Calculations on the (0 1 0) surface plane of molybdenum rhodium phosphide (MoRhP) (Pnma, No. 62) (film 3.9 angstroms in thickness) with HISS yield a computed bandgap energy of 0.00 eV.

Calculations on the Br6Cs2Ge(1 1 0) surface (Fm-3m, No. 225) (film 11.3 angstroms in thickness) with HSE06 yield an E_vac − E_VBM of 7.11 eV.

With PBEsol, we obtain for rock-salt NSc (Fm-3m, No. 225) a density of states N(E) averaged over approximately E_F ± 0.4 eV of 0.037 states/eV per atom.

Calculations on a sheet of TiS2I2 (C2/m) (3 layers) with HSE12s yield an E_vac − E_VBM of 6.41 eV.

Calculations on Mn substituting for Mo (Mn_Mo) in magnesium molybdenum oxide (Mg2Mo3O8) (P6_3mc, No. 186) (substituted fraction x = 1/6) with r2SCAN+rVV10 (remark: doubtful: a label or description may not fit the structure that was computed) yield a total magnetic moment per cell of 1 μB and a maximum local spin moment of 1.950 μB.

Calculations on CaCr2B6 (Immm) with r2SCAN yield a Debye temperature from elastic constants of 998.2 K.

Calculations on the intermetallic RhCoPt2(11-20) surface (R-3m, No. 166) (film 6.7 angstroms in thickness) with PBEsol yield a density of states N(E) averaged over approximately E_F ± 0.2 eV of 1.629 states/eV per atom, a spin polarisation in the vicinity of the Fermi level of -13.22 % and a maximum local spin moment of 2.032 μB.

Calculations on Hg substituting for Al (Hg_Al) in aluminum antimonide (AlSb) (F-43m, No. 216) (substituted fraction x = 1/27) with r2SCAN yield a length of lattice vector a of 6.188 angstrom, a ⟨d_NN⟩ (dopant site, 4-fold coordination) of 2.773 angstrom and a volumetric strain based on volume per atom of 0.489 %.